DFT results

Formula, Space group, System, Functional, Remark, Result, measured
InGa₅Te₆, Cm, "ultrathin sheet, 2 ML", DFT (LDA), -, electron affinity χ 3.77 eV, -
Al3Ga5Te2Se2S4, -, sheet, DFT-PBEsol, doubtful: it includes the strain energy of another functional's geometry, formation energy per atom -0.56 eV atom⁻¹, -
MoGeSi, Cmcm, "tungsten substituting for molybdenum (WMo), dopant: W, 25%", DFT-PBE, -, electronic DOS in a window of about ±0.4 eV centered on the Fermi energy 0.193 states/eV per atom, -
TaNb₂C₃, P3̄m1, "vanadium substituting for niobium, 1 out of 8", DFT-PBEsol, -, "lattice constant a 3.131 angstrom; c-axis length 7.657 angstrom; doped-site bond distance d_avg, averaged over the 6 nearest neighbours 2.174 angstrom; change in cell volume per atom -1.440 %", -
ThAu, Cmcm, "Th-site Ba, substituted fraction x = 1/12", DFT-PBEsol, -, electronic DOS in a window of about ±0.4 eV centered on the Fermi energy 1.015 states/eV per atom, -
InI, -, "thin (001)-oriented layer, around 12 angstroms thick, outermost indium swapped out for potassium", RPBE+D3, -, calculated band-gap energy 2.13 eV, -
Laves phase CsBi2, Fd-3m, "neutral Bi vacancy, 24-atom cell", DFT-r2SCAN, doubtful, electronic DOS in a window of about ±0.4 eV centered on the Fermi energy 0.351 states/eV per atom, -
ordered Ta₀.₅Nb₀.₅P, Pmm2, "(010) face, 8.3 Å thick layer", DFT-r2SCAN, -, calculated band-gap energy 0.00 eV, -
TiIrSi2, Pmn21, "(100) surface, 7.9 Å film", DFT-PBE, -, electronic DOS in a window of about ±0.2 eV centered on the Fermi energy 0.589 states/eV per atom, -
TaTiSi2, -, "(100) film, about 10 Å thick (on the ordered crystal's own axes), with W for the outermost Ti", DFT (LDA), -, E_vac − E_F 4.55 eV, -
Nb₂CSb MAX phase, -, "(112̄0) face, 6.6 Å thick layer", r²SCAN+SOC, -, E_vac − E_F 4.08 eV, -
Sn3GeO4, P21, -, rev-vdW-DF2, -, calculated band-gap energy 1.46 eV, -
ordered Zr₀.₂₅Ti₀.₇₅Si, Pm, "neutral silicon vacancy (VSi) (site 2 of 4), 32 atoms/cell", DFT-PBE, -, electronic DOS in a window of about ±0.4 eV centered on the Fermi energy 0.553 states/eV per atom, -
Hf₄AlN₃, P6₃/mmc, "neutral nitrogen vacancy (VN) (site 1 of 2), 48 atoms/cell", DFT-PBE, -, average nearest-neighbor outward relaxation at the defect site 0.043 angstrom; largest displacement of a host atom 0.047 angstrom, -
MgO, Fm3̄m, -, HSE06@PBE, -, calculated minimum direct band gap 6.178 eV, band gap 7.8 eV (magnesia)
Bi₂Te₂Se, R3̄m, -, PBE+D3(BJ), -, lattice constant a 4.292 angstrom; c-axis length 29.66 angstrom; crystal density 7.917 g/cm³; average nearest-neighbour interatomic distance 3.054 angstrom; average interlayer spacing 9.886 angstrom, "a = 4.28, c = 29.86 Å, density 8.08 g/cm³ (kawazulite, calculated from X-ray cell)"